Calculated properties

optB88-vdW//rev-vdW-DF2 gives the reaction NiH(tmeda)Cl* + H* → Ni(tmeda)Cl* + H2* on Al-terminated NiAl(100) (tmeda: tetramethylethylenediamine) (remark: the same calculation in rev-vdW-DF2 missed its lab check; the saddle has no imaginary mode on a rigid slab) an activation barrier from reactants adsorbed at infinite separation of 1.68 eV.

PBEsol predicts that Na on Al's site in AlSb (space group F-43m) (charge -2) (remark: rough, as an atom is too loosely held to be harmonic) has a Na–Sb bond-stretching force constant (4 nearest Sb neighbours) of 3.3 eV/Å².